Within DFT-r2SCAN, TiTaCS2 [Pnma] is found to have a net spin moment of 0.00 Bohr magnetons per atom.
H1 Pa1 [Fm-3m] was studied in DFT-PBEsol, where its net spin moment equals 0.00 Bohr magnetons per atom.
La1 O6 Rh2 Sr1 [Pmn2_1] was studied in DFT-r2SCAN, where its net spin moment equals 0.10 Bohr magnetons per atom.
As1 In1 S3 [Pnma] was studied in r²SCAN+rVV10, where its net spin moment equals 0.00 Bohr magnetons per atom.
Within r²SCAN+rVV10, As1 B1 O3 [R3] is found to have a net spin moment of 0.00 Bohr magnetons per atom.
Within DFT-r2SCAN, B1 C4 N4 Rb1 [I4_1/a] is found to have a net spin moment of 0.00 Bohr magnetons per atom.
Be1 Ca1 O2 [I-42d] was studied in DFT-r2SCAN, where its net spin moment equals 0.00 Bohr magnetons per atom.
Within r²SCAN+U, Ca1 Gd1 Mo1 O6 Ti1 [P2_1] (remark: the magnetic order is undecided) is found to have a net spin moment of 0.00 Bohr magnetons per atom.
Within DFT-r2SCAN, Al3 O7 P1 [R3m] is found to have a net spin moment of 0.00 Bohr magnetons per atom.
Within r²SCAN+rVV10, O3 S1 Ti1 Tl4 [P2_1/m] is found to have a net spin moment of 0.00 Bohr magnetons per atom.
Within DFT-r2SCAN, C4 Ca5 Nb2 O6 Zr3 [R-3m] is found to have a net spin moment of 0.00 Bohr magnetons per atom.
Within r²SCAN+U, Cu2 O12 Ta2 Ti2 Zn1 [P1] is found to have a net spin moment of 0.00 Bohr magnetons per atom.
Mg3 S1 Se2 [P6_3/mmc] was studied in r²SCAN+rVV10, where its net spin moment equals 0.00 Bohr magnetons per atom.
Within r²SCAN+rVV10, ordered Sb2Se2.5S0.5 [R-3m] is found to have a net spin moment of 0.00 Bohr magnetons per atom.
Within DFT-PBEsol, Si3C4P [P-43m] is found to have a net spin moment of 0.00 Bohr magnetons per atom.
Within DFT-r2SCAN, MoRe3CN [P3m1] is found to have a net spin moment of 0.00 Bohr magnetons per atom.
Within DFT-r2SCAN, monoclinic SrAl2O4 is found to have a net spin moment of 0.00 Bohr magnetons per atom.
Within DFT-HSE06, Al2 Mg1 P2 S1 [P6_3mc] is found to have a net spin moment of 0.00 Bohr magnetons per atom.
Within DFT-r2SCAN, SbAs [P213] is found to have a net spin moment of 0.00 Bohr magnetons per atom.
Within DFT-PBEsol, Al6 Cu3 Sc2 Zn8 [R-3m] is found to have a net spin moment of 0.00 Bohr magnetons per atom.
Al5 Ni1 Ta1 Ti1 [Pmm2] was studied in DFT-r2SCAN, where its net spin moment equals 0.00 Bohr magnetons per atom.
PbPtSe3 [Pnma] was studied in r²SCAN+rVV10, where its net spin moment equals 0.00 Bohr magnetons per atom.
Within r²SCAN+U, Fe1 K1 Mn2 O6 [Cmcm] (remark: the magnetic order is undecided) is found to have a net spin moment of 0.00 Bohr magnetons per atom.
LaBeSi [P63/mmc] was studied in DFT-r2SCAN, where its net spin moment equals 0.19 Bohr magnetons per atom.